HSE06 on r2SCAN+rVV10 geometries run on free-standing 4-cation-layer film of hexagonal P-3m1 La2O3 with (0001) faces, 1 units of 2 N in place of 3 O on every face per 53 Å² cell, 2×2, Miller indices referred to a 3.9 × 3.9 × 6.1 Å cell (remark: not checked against measurements; the k-mesh can miss a band edge) finished: E_vac − E_VBM averaged over both surfaces = 4.54 eV, χ (mean of both faces) = 1.91 eV, calculated bandgap energy (counting any surface states) = 2.63 eV
one-shot HSE06 on r2SCAN+rVV10 orbitals and geometries run on substrate-free ZrO2 film 6 cation layers thick, cut parallel to the (101) plane of the tetragonal P42/nmc crystal, indices based on a 3.6 × 3.6 × 5.2 Å cell, 2 H2O uptake on each face, 2 La on the Zr sublattice with 1 O vacancy per 45 Å² cell, dopants in the innermost layers (remark: not checked against measurements; sensitive to the arrangement of H; the k-mesh can miss a band edge) finished: ionization energy (IE) on the side with the higher vacuum energy = 7.70 eV, depth of the valence band maximum below the lower of the two surface vacuum levels = 7.52 eV, EA (higher-vacuum-level surface) = 2.27 eV, electron affinity χ at the face with the lower vacuum level = 2.09 eV, calculated bandgap energy (counting any surface states) = 5.43 eV
one-shot HSE06 on r2SCAN+rVV10 orbitals and geometries run on a free-standing (111) film of 10 cation layers cut from polar orthorhombic (Pca21) HfO2, polar axis c, with 1 × (F⁻ added on the positive face and O replaced by F on the negative face) per 45 Å² cell (remark: not checked against measurements; the k-mesh can miss a band edge) finished: ionization potential (IP) on the positive-polarization side = 8.37 eV, E_vac − E_VBM at the negative polar surface = 7.39 eV, Eea (positively polarised face) = 2.77 eV, EA (negative polar face) = 1.79 eV, calculated bandgap energy (counting any surface states) = 5.60 eV
one-shot HSE06 on r2SCAN+rVV10 orbitals and geometries run on isolated slab with 6 metal-atom layers built from bulk ferroelectric Pca21 ZrO2 in the (100) orientation, polar axis c, 1×2 cell, bare, doped with 1 Al for Zr and 1 F for O per 51 Å² cell, dopants in the middle layers (remark: not checked against measurements; the doped film is only metastable; the k-mesh can miss a band edge) finished: ionization energy (IE) on the side with the higher vacuum energy = 8.35 eV, depth of the valence band maximum below the lower of the two surface vacuum levels = 8.30 eV, EA (higher-vacuum-level surface) = 3.12 eV, electron affinity χ at the face with the lower vacuum level = 3.07 eV, calculated bandgap energy (counting any surface states) = 5.23 eV
r2SCAN+rVV10 run on isolated slab with 6 metal-atom layers built from bulk P21/c ZrO2 in the (001) orientation, 2×1 cell with bare faces: 2 Lu substituted for Zr, 1 V_O, 54 Å² cell, dopant layer = 2nd cation layer from the surface (remark: not checked against measurements; includes a move of the O vacancy to the surface; the k-mesh can miss a band edge; 4f levels left out) finished: ionisation potential of the dopant-side surface = 6.68 eV, ionisation potential of the surface furthest from the dopants = 8.11 eV, surface electron affinity on the side of the slab closer to the dopants = 2.60 eV, far-side electron affinity = 4.02 eV, calculated bandgap energy (counting any surface states) = 4.08 eV
r2SCAN+rVV10 run on a free-standing (001) film of 6 cation layers cut from monoclinic (P21/c) Hf0.5Zr0.5O2, Hf and Zr in alternate planes, 2×1 cell, bare, doped with 2 Lu for Hf and 1 O vacancy per 53 Å² cell, dopants in the second cation layer at the face with the lower vacuum level before doping (remark: not checked against measurements; the k-mesh can miss a band edge; 4f levels left out) finished: vacuum level minus VBM at the face whose vacuum level was higher before doping = 8.13 eV, ionization potential, face with the lower vacuum level before doping = 8.27 eV, χ, face with the higher vacuum level pre-doping = 4.17 eV, χ, face with the lower vacuum level pre-doping = 4.30 eV, calculated bandgap energy (counting any surface states) = 3.97 eV
r2SCAN+rVV10 run on unsupported ultrathin film of rutile-phase SnO2 (P42/mnm) consisting of 6 cation planes parallel to (110), 2×1 cell, bare, 2 N on O sites and 1 O vacancy per 43 Å² cell, dopants in the second cation layer (remark: not checked against measurements; the k-mesh can miss a band edge) finished: ionisation potential of the dopant-side surface = 7.91 eV, ionisation potential of the surface furthest from the dopants = 7.73 eV, surface electron affinity on the side of the slab closer to the dopants = 6.74 eV, far-side electron affinity = 6.56 eV, calculated bandgap energy (counting any surface states) = 1.17 eV
r2SCAN+rVV10 run on a free-standing (001) film of 6 cation layers cut from antipolar orthorhombic (Pbca) HfO2, indexed on a 10.0 × 5.2 × 5.0 Å cell, bare, doped with 1 Si for Hf per 52 Å² cell, dopants in the outermost cation layer (remark: not checked against measurements; the k-mesh can miss a band edge) finished: ionisation potential of the dopant-side surface = 5.75 eV, ionisation potential of the surface furthest from the dopants = 7.09 eV, surface electron affinity on the side of the slab closer to the dopants = 1.79 eV, far-side electron affinity = 3.13 eV, calculated bandgap energy (counting any surface states) = 3.95 eV
r2SCAN+rVV10 run on a free-standing (10-10) film of 6 cation layers cut from wurtzite (P63mc) ZnO, 2×1 cell, bare, doped with 1 Be for Zn per 34 Å² cell, dopants in the outermost cation layer (remark: not checked against measurements; the k-mesh can miss a band edge) finished: ionisation potential of the dopant-side surface = 5.80 eV, ionisation potential of the surface furthest from the dopants = 5.92 eV, surface electron affinity on the side of the slab closer to the dopants = 4.68 eV, far-side electron affinity = 4.80 eV, calculated bandgap energy (counting any surface states) = 1.12 eV
one-shot HSE06 on r2SCAN+rVV10 orbitals and geometries run on substrate-free Hf0.5Zr0.5O2 film 8 cation layers thick, cut parallel to the (100) plane of the tetragonal P42/nmc crystal, indexed with a = 3.6 Å, b = 3.6 Å, c = 5.2 Å, alternating Hf/Zr layers, coverage of 3 HF per 37 Å² surface cell on each side (remark: this method missed its lab check; it may have no barrier to the lower form; sensitive to the arrangement of H; only metastable; the k-mesh can miss a band edge) finished: ionisation energy from the bulk band edge (face with the higher vacuum level) = 8.59 eV, bulk-referenced ionization potential on the side with the lower vacuum level = 8.08 eV
one-shot HSE06 on r2SCAN+rVV10 orbitals and geometries run on unsupported ultrathin film of rutile-phase TiO2 (P42/mnm) consisting of 6 cation planes parallel to (110), 2×1 cell, bare, 2 Nd and 1 V_O per 38 Å² cell with Nd substituted for Ti, dopants in the outermost cation layer (remark: not checked against measurements; the k-mesh can miss a band edge; 4f levels left out) finished: ionisation potential of the dopant-side surface = 8.35 eV, ionisation potential of the surface furthest from the dopants = 8.26 eV
r2SCAN+rVV10 run on free-standing 6-cation-layer film of hexagonal P-3m1 La2O3 with (0001) faces, indexed on a 3.9 × 3.9 × 6.1 Å cell, 2×2 supercell, clean, 1 Y substituting for La per 53 Å² cell in the outermost cation layer (remark: not checked against measurements; the k-mesh can miss a band edge) finished: ionisation potential of the dopant-side surface = 5.58 eV, ionisation potential of the surface furthest from the dopants = 5.70 eV, surface electron affinity on the side of the slab closer to the dopants = 1.21 eV, far-side electron affinity = 1.34 eV, calculated bandgap energy (counting any surface states) = 4.37 eV
one-shot HSE06 on r2SCAN+rVV10 orbitals and geometries run on isolated slab with 6 metal-atom layers built from bulk ferroelectric Pca21 Hf0.5Zr0.5O2 in the (100) orientation, polar axis ∥ c, Hf–Zr alternating planes, 1×2 cell, bare, 1 Be on Hf and 1 V_O per 51 Å² cell, dopants one cation layer beneath the surface at the lower-vacuum-level face (as found before doping) (remark: not checked against measurements; the doped film is only metastable; the k-mesh can miss a band edge) finished: vacuum level minus VBM at the face whose vacuum level was higher before doping = 8.36 eV, ionization potential, face with the lower vacuum level before doping = 8.43 eV, χ, face with the higher vacuum level pre-doping = 3.02 eV, χ, face with the lower vacuum level pre-doping = 3.09 eV, calculated bandgap energy (counting any surface states) = 5.34 eV
r2SCAN+rVV10 run on (-201) slab in vacuum with 4 cation layers cleaved from bulk θ-Al2O3 (space group C2/m), Miller indices referred to a 11.8 × 2.9 × 5.6 Å cell, clean surface (remark: the same calculation in HSE06 missed its lab check; the k-mesh can miss a band edge) finished: ionization energy from the bulk VBM averaged over both surfaces = 7.88 eV
r2SCAN+rVV10 run on a free-standing (001) film of 6 cation layers cut from monoclinic (P21/c) Hf0.5Zr0.5O2, Hf and Zr in alternate planes, 2×1 cell, bare, doped with 1 La for Hf and 1 F for O per 53 Å² cell, dopants in the outermost cation layer at the face with the lower vacuum level before doping (remark: not checked against measurements; the k-mesh can miss a band edge) finished: vacuum level minus VBM at the face whose vacuum level was higher before doping = 8.11 eV, ionization potential, face with the lower vacuum level before doping = 6.71 eV, χ, face with the higher vacuum level pre-doping = 3.74 eV, χ, face with the lower vacuum level pre-doping = 2.34 eV, calculated bandgap energy (counting any surface states) = 4.37 eV
r2SCAN+rVV10 run on freestanding anatase (I41/amd) TiO2 (101) slab with 6 cation layers, 2×1 cell, bare, doped with 1 N for O and 1 F for O per 39 Å² cell, dopants in the middle layers (remark: not checked against measurements; the k-mesh can miss a band edge) finished: E_vac − E_VBM averaged over both surfaces = 7.42 eV, χ (mean of both faces) = 5.04 eV, calculated bandgap energy (counting any surface states) = 2.39 eV
r2SCAN+rVV10 run on freestanding anatase (I41/amd) TiO2 (101) slab with 6 cation layers, 2×1 cell, bare, 2 Ga and 1 V_O per 39 Å² cell with Ga substituted for Ti, dopants in the outermost cation layer (remark: not checked against measurements; the k-mesh can miss a band edge) finished: ionisation potential of the dopant-side surface = 7.25 eV, ionisation potential of the surface furthest from the dopants = 7.71 eV, surface electron affinity on the side of the slab closer to the dopants = 4.61 eV, far-side electron affinity = 5.07 eV, calculated bandgap energy (counting any surface states) = 2.63 eV
r2SCAN+rVV10 run on isolated slab with 6 metal-atom layers built from bulk ferroelectric Pca21 Hf0.5Zr0.5O2 in the (111) orientation, polar axis c, Hf and Zr in alternate planes, with 1 × (OH⁻ added on the positive face and H⁺ added on the negative face), doped with 1 Sr for Hf and 1 O vacancy per 45 Å² cell, dopants in the middle layers (remark: not checked against measurements; the doped film is only metastable; sensitive to the arrangement of H; the k-mesh can miss a band edge) finished: ionization potential (IP) on the positive-polarization side = 6.58 eV, E_vac − E_VBM at the negative polar surface = 4.89 eV, Eea (positively polarised face) = 3.22 eV, EA (negative polar face) = 1.53 eV, calculated bandgap energy (counting any surface states) = 3.36 eV
one-shot HSE06 on r2SCAN+rVV10 orbitals and geometries run on isolated slab with 6 metal-atom layers built from bulk P21/c HfO2 in the (-111) orientation, 2 H2O adsorbed on each face and 2 La for Hf with 1 V_O, all per 44 Å² cell, dopants in the subsurface (second) cation layer (remark: not checked against measurements; sensitive to the arrangement of H; the k-mesh can miss a band edge) finished: ionisation potential of the dopant-side surface = 6.88 eV, ionisation potential of the surface furthest from the dopants = 7.21 eV, surface electron affinity on the side of the slab closer to the dopants = 1.24 eV, far-side electron affinity = 1.57 eV, calculated bandgap energy (counting any surface states) = 5.64 eV
HSE06 on r2SCAN+rVV10 geometries run on isolated slab with 8 metal-atom layers built from bulk ferroelectric Pca21 ZrO2 in the (101) orientation, [001] polar axis, adsorbate-free, equilibrium in-plane lattice, areas and face polarity taken before relaxation (remark: not checked against measurements; the film left that phase as it relaxed, and what it became depends on the search; the k-mesh can miss a band edge) finished: E_vac − E_VBM at the negative polar surface = 6.60 eV, Eea (positively polarised face) = 1.48 eV, EA (negative polar face) = 1.48 eV, calculated bandgap energy (counting any surface states) = 5.12 eV
r2SCAN+rVV10 run on free-standing wurtzite (P6_3mc) AlN(10-10) slab with 6 cation layers, bare 3×2 supercell of 92 Å² with 1 Sc substituting for Al, dopants in the surface cation layer (remark: not checked against measurements; the k-mesh can miss a band edge) finished: ionisation potential of the dopant-side surface = 5.28 eV, ionisation potential of the surface furthest from the dopants = 5.85 eV, surface electron affinity on the side of the slab closer to the dopants = 2.26 eV, far-side electron affinity = 2.83 eV, calculated bandgap energy (counting any surface states) = 3.02 eV
one-shot HSE06 on r2SCAN+rVV10 orbitals and geometries run on isolated slab of 6 cation layers cleaved from bulk Fm-3m fluorite CeO2 parallel to (100), 29 Å² surface cell, 1 HF added to each of the top and bottom faces (remark: this method missed its lab check; sensitive to the arrangement of H; the k-mesh can miss a band edge) finished: ionization energy from the bulk VBM averaged over both surfaces = 8.17 eV
one-shot HSE06 on r2SCAN+rVV10 orbitals and geometries run on isolated GeO2(100) slab of 6 cation planes built from the α-PbO2-like Pbcn phase, Miller indices referred to a 4.3 × 5.3 × 4.8 Å cell, 1 H2O adsorbed per 25 Å² surface cell on each side (remark: not checked against measurements; sensitive to the arrangement of H; the k-mesh can miss a band edge) finished: E_vac − E_VBM averaged over both surfaces = 8.85 eV, χ (mean of both faces) = 4.65 eV, calculated bandgap energy (counting any surface states) = 4.20 eV
r2SCAN+rVV10 run on isolated slab with 6 metal-atom layers built from bulk P21/c ZrO2 in the (001) orientation, 2×1 surface cell, unpassivated surfaces, 1 Ta_Zr and 1 N_O co-doping per 54 Å² supercell, dopants in the first (outermost) cation layer (remark: not checked against measurements; the k-mesh can miss a band edge) finished: ionisation potential of the dopant-side surface = 7.54 eV, ionisation potential of the surface furthest from the dopants = 7.80 eV, surface electron affinity on the side of the slab closer to the dopants = 3.64 eV, far-side electron affinity = 3.90 eV, calculated bandgap energy (counting any surface states) = 3.91 eV
one-shot HSE06 on r2SCAN+rVV10 orbitals and geometries run on a free-standing (111) film of 6 cation layers cut from cubic (fluorite, Fm-3m) CeO2, 1×2 cell, bare, doped with 1 Hf for Ce per 102 Å² cell, dopants in the middle layers (remark: not checked against measurements; the k-mesh can miss a band edge) finished: E_vac − E_VBM averaged over both surfaces = 7.14 eV
one-shot HSE06 on r2SCAN+rVV10 orbitals and geometries run on a free-standing (001) film of 6 cation layers cut from monoclinic (P21/c) ZrO2, 2×1 cell, bare, doped with 2 In for Zr and 1 O vacancy per 54 Å² cell, dopants in the second cation layer (remark: not checked against measurements; the k-mesh can miss a band edge) finished: ionisation potential of the dopant-side surface = 7.74 eV, ionisation potential of the surface furthest from the dopants = 8.85 eV, surface electron affinity on the side of the slab closer to the dopants = 3.11 eV, far-side electron affinity = 4.22 eV, calculated bandgap energy (counting any surface states) = 4.63 eV
one-shot HSE06 on r2SCAN+rVV10 orbitals and geometries run on isolated slab with 6 metal-atom layers built from bulk P21/c ZrO2 in the (-111) orientation, bare, defects per 44 Å²: 2 Sc on Zr and 1 V_O, dopant position: cation layer 1 (surface) (remark: not checked against measurements; the k-mesh can miss a band edge) finished: ionisation potential of the dopant-side surface = 6.87 eV, ionisation potential of the surface furthest from the dopants = 7.60 eV, surface electron affinity on the side of the slab closer to the dopants = 1.78 eV, far-side electron affinity = 2.50 eV, calculated bandgap energy (counting any surface states) = 5.09 eV